DFT results

| Crystal | Symmetry | System | Theory | Electronic DOS in a window of about ±0.4 eV centered on the Fermi energy [states/eV per atom] |
|---|---|---|---|---|
| YCu6O8Cl | Fm-3m | Zn substituting for Cu, 1 in 12 | r2SCAN+rVV10 | 0.401 |
| RuCo$_2$NiAl$_4$ | P4/mmm | neutral missing Ru atom, 32-atom supercell | r²SCAN | 0.479 |